Computed values

Compound	Space group	System	Functional	Remark	Result
Ni₃Si₄	C2/m, No. 12	(001) surface plane, slab thickness = 9.0 Å	hybrid DFT (HSE06)	-	density of states within about 0.2 eV of the Fermi level 0.181 states/eV per atom
PtCu3	Pm-3m	Mg substituting for Pt, 1 in 8	r2SCAN+SOC	-	substitution energy 0.22 eV
TaW₂Mo₄	I4mm, No. 107	(110) surface plane, slab thickness = 6.7 Å	DFT (r2SCAN)	-	surface energy 3.29 J/m²
ordered InP₀.₄Sb₀.₆	Cm, No. 8	Sn substituting for In (Sn_In) (site 3 of 5), 1 out of 15	DFT (r2SCAN)	doubtful	substitution energy 0.97 eV